First-principles data

We ran harmonic transition-state theory on RPBE//rev-vdW-DF2 on the reaction Mo((CH3)3CN)2(N(CH3)2)2* → Mo((CH3)3CN)2(N(CH3)2)* + N(CH3)2* on Mo(110) precovered with 4.6 O per nm² (A = 1.75 nm²) (remark: may be too fast, as any rise to the separated fragments isn't counted; the reactant is unbound in this method, so this means little) and found that its decadic logarithm of the forward rate coefficient in s⁻¹ at 200 °C is 8.0, its decadic logarithm of the forward rate coefficient in s⁻¹ at 300 °C is 9.0 and its decadic logarithm of the forward rate coefficient in s⁻¹ at 400 °C is 9.6.
When CCHCHCCCHO* dissociation to CCHCHCCCO* + H* at the (211) surface of rhodium is calculated with harmonic transition-state theory on optB88-vdW//rev-vdW-DF2 (remark: the same calculation in rev-vdW-DF2 missed its lab check on barriers), the decadic logarithm of the forward rate coefficient in s⁻¹ at 200 °C is 6.1, the decadic logarithm of the forward rate coefficient in s⁻¹ at 300 °C is 7.3, the decadic logarithm of the forward rate coefficient in s⁻¹ at 400 °C is 8.1 and the log10 of the site-normalized backward rate constant in s⁻¹ at unit coverages, 300 °C is 7.3.
When the reaction HI* + Cl* → HCl* + I* on Ru(0001) precovered with 7.9 Cl per nm² (1.02 nm² cell) is calculated with harmonic transition-state theory on r2SCAN+rVV10//rev-vdW-DF2 (remark: the same calculation in rev-vdW-DF2 missed its lab check on clean surfaces' barriers; an adsorbed state may be short-lived; the barrier may be too high, as the path starts above the reactants' lowest state), the log10 of the site-normalized forward rate constant in s⁻¹ at unit coverages, 200 °C is 2.8, the log10 of the site-normalized forward rate constant in s⁻¹ at unit coverages, 300 °C is 4.3 and the log10 of the site-normalized forward rate constant in s⁻¹ at unit coverages, 400 °C is 5.3.
We ran harmonic transition-state theory on rev-vdW-DF2 on the reaction Ir(MeCp)(chd)* → Ir(MeCp)* + chd* on Ir(111) (chd: 1,3-cyclohexadiene) (remark: this method missed its lab check on barriers; the path may rise further; only an estimate, as no saddle converged) and found that its decadic logarithm of the forward rate coefficient in s⁻¹ at 200 °C is -0.3, its decadic logarithm of the forward rate coefficient in s⁻¹ at 300 °C is 2.2, its decadic logarithm of the forward rate coefficient in s⁻¹ at 400 °C is 3.9, its log10 of the site-normalized backward rate constant in s⁻¹ at unit coverages, 300 °C is -25.3 and its log10 of the reactive sticking coefficient at 300 °C is -5.9.